Calculated properties

Q: What does B3LYP-D4/C-PCM with no outer waters give for the monocation [VO(C6H7O7)(OH)(H2O)]⁺ in water solution (distorted octahedral, singlet, ligand bound by 1 alcohol O and 2 carboxyl O, protonated at carboxyl O ×3; ligand, in any protonation state: citrate)?
A: The highest normal-mode frequency (harmonic) is 3790 cm⁻¹.

Task: estimate the r²SCAN with semicore states result for an O atom (bonded to 3 In and 1 Ga at 1.86 to 2.45 Å) in amorphous InGaZnO4 quenched at 270 K/ps (undefected host, quenched structure no. 1) (remark: such values missed their lab check; a learned potential made the glass).
Answer: NQCC C_Q for ¹⁷O 3.20 MHz